The reaction Si-O + CH3OH → Si-OCH3 + H-O of one molecule with one Si-O bond in low-k organosilicate glass (SiCOH) with a 2:3 CH3:Si ratio (Si₂₇C₁₈O₄₅H₅₄ supercell) (mean over 3 typical bonds) was studied in r2SCAN on r2SCAN+rVV10 geometries (remark: barely checked against measurements; the glass is a bond-switching model; probably about 0.2 eV too low, to judge by coupled cluster on molecules), where its transition-state energy relative to the gas-phase molecule and pristine glass equals 1.64 eV and its E_act with respect to the molecule's most favorable state next to the bond equals 1.83 eV.
o-Hf₀.₅Zr₀.₅O₂ (Pca2₁, polar) with 4.69% of O sites vacant and uncompensated (stress-free, one quasi-random Hf16Zr16O61 cell, single domain, axis 1 the long one and 3 along the polarization as counted from fluorite) was studied in r2SCAN+rVV10 (remark: not checked against measurements), where its piezoelectric strain constant d33 equals -4.9 pm/V, its piezoelectric strain constant d31 equals -1.2 pm/V, its piezoelectric strain constant d32 equals -2.1 pm/V, its piezoelectric strain constant d15 equals -2.0 pm/V, its piezoelectric strain constant d24 equals 7.3 pm/V and its substrate-clamped piezoelectric response d33,f along c equals -6.09 pm/V.
The etch step *NbBr2 + *Br → NbBr3(g) (the Nb is an adatom, and takes Br from the terrace) on Nb(110) with 3.3×10¹⁴ cm⁻² Br adsorbed on the terrace (1.23 nm² cell) was studied in transition-state theory on RPBE//r2SCAN+rVV10 (remark: not checked against measurements; the products lie above the transition state), where its log10[k(25 °C)/s⁻¹] for crossing the barrier equals 6.3, its log10[k(250 °C)/s⁻¹] for crossing the barrier equals 9.2 and its log10[k(600 °C)/s⁻¹] for crossing the barrier equals 10.7.
Within r²SCAN, a Zn atom (bonded to 5 O; to 4 O without the defect; 3.63 Å from the defect) at interstitial H (charge -1; as a hydroxyl; nearest metals Ga at 2.2 Å, Zn at 2.2 Å, Ga at 2.5 Å, Zn at 2.6 Å and In at 3.1 Å) in a-InGaZnO (In:Ga:Zn = 4:2:3) (remark: not checked against measurements; a learned potential made the glass; metals trap two of the electrons, and in HSE06 such forms are almost never as stable as charge +1; includes a lasting rearrangement of the glass; without the cell's charged background, about 0.2 eV higher per unit of positive charge; with the core hole its sign may differ) is found to have an initial-state Zn 1s core-level shift (CLS) from the mean Zn binding energy in the defect-free film of -0.13 eV and an initial-state contribution to the Zn 1s binding energy shift, referenced to the same atom with no defect present of -0.15 eV.
Within r²SCAN, an O vacancy with added F near the interface of SiO2 on Si0.75Ge0.25(001) strained to Si (1.8 Å into the amorphous SiO2 from interface 1) (remark: one site in one model; its depth differs with its charge; not checked against measurements) is found to have a binding energy (positive if bound) relative to interstitial F 5.3 Å into the amorphous SiO2 (Fermi level at the VBM of Si0.75Ge0.25) of 1.57 eV.
Within r2SCAN+rVV10, the band of the rock of CH3 bonded to N (the 2nd highest in wavenumber of 3 such; one mode per cell) at the reacting site after the step O-Hf(C5H5)(NMe2)2* → O-HfH(C5H5)(NMe2)* + MeN=CH2 (earlier: HfCp(NMe2)3 binds at O-H and loses NMe2 as HNMe2) on hydroxylated α-cristobalite SiO₂(101) (single silanols, 4.9 OH/nm²) (1.6 nm² cell) (remark: not checked against measurements; the product may have lower forms) is found to have a surface-normal component of the infrared intensity per cell of 0.2 km/mol.
Within ωB97M-V//ωB97X-D3(BJ), gaseous IrClBr (name: bromochloroiridium) (remark: not checked against measurements; a ground state's spin is unsure) is found to have an adiabatic IE of 9.91 eV.
Within RPA@PBEsol//r2SCAN+rVV10, AlCl₃/c-TaN(100), clean surface, distorted (coverage 0.65 per nm², intact) (remark: not checked against measurements; the thin slab distorts; counts from the monomer, though the vapour can be largely dimers; the surface is metastable, as it has a lower form) is found to have an adsorption energy, defined as E(adsorbate/surface) − E(surface) − E(free adsorbate) of -3.07 eV.
Within ωB97X-D3(BJ), gaseous MoCl4I (name: tetrachloroiodomolybdenum) is found to have a Hirshfeld atomic charge of Mo of 0.59 e, a lowest Hirshfeld (stockholder) charge at any one chlorine centre of -0.20 e, a most positive Hirshfeld charge on a single Cl atom of -0.10 e, a Hirshfeld atomic charge of I of -0.02 e, a Hirshfeld atomic spin population of molybdenum of 0.80 and a lowest integrated spin density on a single Cl atom (Hirshfeld partitioning) of 0.01.
Within ωB97M-V/SMD//B3LYP-D4 with no outer waters, aqueous-phase C₂H₉N₂⁺ (singlet, protonated at amine N; ligand, in any protonation state: ethylenediamine) is found to have a net atomic charge of the most negative donor atom from IAO population analysis of -0.72 e and a maximum hydrogen IAO charge of 0.390 e.
La at the B position (LaB) in zinc-blende boron nitride (with the pure elements as reservoirs) was studied in rev-vdW-DF2 with HSE06 band edges (remark: not converged with the cell's size; not checked against measurements), where its formation energy with the Fermi level at midgap equals 13.91 eV and its thermodynamically stable charge state at EF = E_VBM + Eg/2 equals 0.00 e.
Within PBE0-D3(BJ)//ωB97X-D3(BJ), the gas-phase dissociative ionization e⁻ + SnCl2(PMe3) → SnCl(PMe3) + Cl⁺ + 2 e⁻ (remark: not checked against measurements) is found to have a thermochemical onset at 0 K of 16.96 eV.
the gas-phase reaction Ni(CO)3(PF3) → Ni(CO)2(PF3) + CO was studied in ωB97M(2)//PBE0-D3(BJ) (remark: this method missed its lab check), where its bond strength as the dissociation enthalpy at T = 298 K equals 169.3 kJ/mol.
The reaction Hf(NMe2)4 → Hf(NMe2)3* + NMe2* (Hf(NMe2)4 = tetrakis(dimethylamido)hafnium) at a full inhibitor layer of bis(dimethylamino)dimethylsilane (bound by SiMe2(NMe2)2 + H* → SiC4H12N* + C2H7N; 1.4 per nm²), less one molecule per cell, on Cu₂O(100) model of the Cu native oxide, with 5.6 bridging OH sites per nm² (1.43 nm² cell) was studied in optB88-vdW//r2SCAN+rVV10 (remark: not checked against measurements; in the adsorbed product the ligand only bridges to the surface), where its ΔEr for forming the adsorbed products from the non-interacting reactants equals -1.50 eV.
Within GGA-PBEsol, As at the Zn position (AsZn) in zincite (zinc oxide) (charge +3) is found to have an As–O interatomic distance (4 closest O neighbours) of 1.74 Å and a k_stretch(As–O) for the 4 nearest O atoms of 20.3 eV/Å².
A Si dangling bond (backed by three Si, a centre of the Pb family) near the interface of SiO₂ on (001) silicon (model 4) (1.3 Å into the Si from interface 1, total charge 0, reaction: Si• + H2 → Si-H + H) was studied in HSE06 + transition-state theory with a kT/h prefactor (remark: one path at one site in one model; the released atom ends up bonded, not free; this method missed its lab check), where its log10 of the ZPE-corrected forward rate constant in s⁻¹ at 125 °C equals 7.0, its log10 of the ZPE-corrected forward rate constant in s⁻¹ at 400 °C equals 9.7, its log10(k_rev/s⁻¹) with zero-point energy correction at 125 °C equals 8.8 and its log10(k_rev/s⁻¹) with zero-point energy correction at 400 °C equals 10.7.